Calculated properties

Q: What does r2SCAN+rVV10 give for phosphorus at the selenium position in rhombohedral Ag3NO3Se (R3c, rhombohedral) (on 1 of 4 sublattice sites)?
A: The cell spin magnetic moment is 1 μB and the largest on-site spin moment is 0.228 μB.

Task: estimate the r2SCAN result for a neutral rhodium-on-copper antisite in trigonal CuRhF6 (P-31c, trigonal) (48-atom simulation cell).
Answer: cell spin magnetic moment 10 μB and largest on-site spin moment 0.995 μB

Q: What does HSE06 give for nitrogen at the oxygen position in cubic Sr2TiCrO6 (Fm-3m, cubic) (on 1 of 24 sublattice sites)?
A: The cell spin magnetic moment is 7 μB and the largest on-site spin moment is 1.766 μB.

Task: estimate the RS-DDH result for a neutral Cu vacancy in Li2Cu2TeO6 (C2/m) (33-atom cell).
Answer: cell spin magnetic moment 1 μB and largest on-site spin moment 0.720 μB

Task: estimate the mBEEF result for Te substituting for Cl in Cs2MgMnCl6 (I4/mmm) (1 in 18) (remark: doubtful: the run may have ended in a false, metastable or unconverged electronic or spin state).
Answer: cell spin magnetic moment 16 μB

Q: What does LDA give for barium at the rubidium position in tetragonal RbNaMg2P2 (P4mm, tetragonal) (on 1 of 8 sublattice sites) (remark: doubtful)?
A: The cell spin magnetic moment is 0.000 μB and the largest on-site spin moment is 0.000 μB.

Q: What does PBEsol give for Mn substituting for Ti in Mg2TiO4 (P4122) (1 in 4)?
A: The cell spin magnetic moment is 3.001 μB and the largest on-site spin moment is 2.742 μB.

Q: What does PBEsol give for a neutral copper interstitial defect in cubic K3Bi (32-atom simulation cell) (remark: doubtful: the moment doesn't fit the electron count, so bands are partly filled on this k-mesh)?
A: The cell spin magnetic moment is 0.503 μB and the largest on-site spin moment is 0.037 μB.

Task: estimate the LDA result for arsenic at the sulfur position in cubic MgZn3S4 (P-43m, cubic) (on 1 of 16 sublattice sites).
Answer: cell spin magnetic moment 0.999 μB and largest on-site spin moment 0.506 μB

Task: estimate the r2SCAN result for bismuth at the magnesium position in cubic Mg2SiO4 (Fd-3m, cubic) (doped with 25% bismuth).
Answer: cell spin magnetic moment 1 μB and largest on-site spin moment 0.205 μB

Task: estimate the AK13 result for phosphorus at the selenium position in triclinic MnHgC4N4Se4 (P1, triclinic) (on 1 of 8 sublattice sites) (remark: doubtful: the run may have ended in a false, metastable or unconverged electronic or spin state).
Answer: cell spin magnetic moment 11 μB

Task: estimate the r2SCAN+rVV10 result for the neutral tellurium vacancy in rhombohedral BaSrTe2 (R-3m, rhombohedral) (28-atom simulation cell) (remark: doubtful: the moment doesn't fit the electron count, so bands are partly filled on this k-mesh).
Answer: cell spin magnetic moment 0.750 μB and largest on-site spin moment 0.021 μB